First-principles data

## ZnLiFrPo2 (I-4m2, no. 119), (100)-oriented surface, 4.6 Å thick film
HISS results
computed band gap: 2.2 eV

## GaAl3P2As2 (Cmm2)
HSE06 results
computed widest gap near the Fermi level: 1.928 eV
computed gap between filled and empty levels: 1.928 eV

## Pt2SnSSe5 (P3m1, no. 156)
r²SCAN+D3(BJ) results
lattice constant a: 3.724 Å
lattice constant c: 16.74 Å

## Y2H2ClI3 (P3m1, no. 156), I_Cl^{0}, relative to the pure elements, supercell of 32 atoms
MS1 results
remark: doubtful: it includes the strain energy of another functional's geometry
formation energy: 1.2 eV

## stannite copper cadmium tin selenide, Bi_Sn, 1 of 4 replaced
r2SCAN results
substitution energy: 1.0 eV

## Al3Cu4 (R3m, no. 160)
r2SCAN results
volume: 13 Å³ per atom

## Pt2LaSrP2 (P6_3/mmc, no. 194), La_Pt^{0}, calculated in a cell of 48 atoms
HSE06 results
density of states within about 0.4 eV of the Fermi level: 0.243 states/eV per atom

## ZnNi6Ti (P4/mmm, no. 123), Fe_Ni (site 2 of 2), 1 of 24 replaced
PBEsol results
substitution energy: 0.4 eV

## RbBeI3 (C2/m), (001) surface, 18.0 Å film
HSE06 results
computed band gap: 5.0 eV

## Cu2ScCaGe2 (P-3m1, no. 164)
SevenNet-0 (machine-learned potential) results
shear modulus (Hill average): 29.08 GPa
Young's modulus (Hill average): 77.26 GPa
elastic constant C11: 140.5 GPa
elastic constant C12: 71.17 GPa
elastic constant C13: 47.29 GPa
elastic constant C33: 90.31 GPa

## Ni3Si (trinickel silicide) (P6_3/mmc, no. 194)
rev-vdW-DF2 results
density of states within about 0.4 eV of the Fermi level: 0.770 states/eV per atom

## ε-FeSi (P213), Sn substituting for Fe, 12.5% Sn
PBEsol results
lattice constant a: 4.511 Å
mean distance from the doped site to its 13 nearest neighbours: 2.646 Å
change in volume per atom: 7.480 %

## AlCuY (P-62m, no. 189), V_Al^{0}, relative to the pure elements, supercell of 27 atoms
PBEsol results
formation energy: 2.2 eV

## ZrB12 (zirconium dodecaboride) (Fm-3m, no. 225), (001)-oriented surface, 3.7 Å thick film
r²SCAN+SOC results
surface energy: 3.9 J/m²

## Ni8LaP2 (C2/m, no. 12)
r2SCAN results
density of states within about 0.4 eV of the Fermi level: 0.732 states/eV per atom

## Cr2W (I4/mmm, no. 139), (001)-oriented surface, 13.2 Å thick film
r2SCAN results
remark: doubtful
work function: 3.9 eV

## HfPd14Al (P4/mmm), neutral C interstitial, 32-atom cell
r2SCAN results
density of states within about 0.4 eV of the Fermi level: 0.778 states/eV per atom

## SnGeTe3 (P-31m, no. 162), Te_Sn^{0}, relative to the pure elements, supercell of 30 atoms
optB86b-vdW results
remark: doubtful: it includes the strain energy of another functional's geometry
formation energy: 0.9 eV

## CuKS (Pnma, no. 62)
PET-OMat-S (machine-learned potential) results
shear modulus (Hill average): 5.52 GPa
Young's modulus (Hill average): 14.98 GPa
Poisson's ratio (Hill average): 0.357
longitudinal speed of sound in a polycrystal: 3.155 km/s
transverse speed of sound in a polycrystal: 1.488 km/s
elastic Debye temperature: 160.6 K

## Cu2Al3 (P-3m1), Sn substituting for Cu, 1 in 12
PBEsol results
density of states within about 0.4 eV of the Fermi level: 0.295 states/eV per atom

## InNi3C (R-3m, no. 166), N_C, 1 of 7 replaced
PBEsol results
substitution energy: -0.4 eV

## YbCrO3 (ytterbium chromite) (Pnma, no. 62), F_O (5-fold site), 1 of 24 replaced
r2SCAN results
remark: 4f levels left out; 4f moments left out
computed widest gap near the Fermi level: 1.688 eV
computed gap between filled and empty levels: 0.000 eV

## HgCd2Mg2Te5 (Imm2, no. 44), (100)-oriented surface, 9.2 Å thick film
WC results
ionization potential: 5.5 eV

## CoBaSeSO8 (Cm, no. 8)
B3PW91 results
computed band gap: 4.6 eV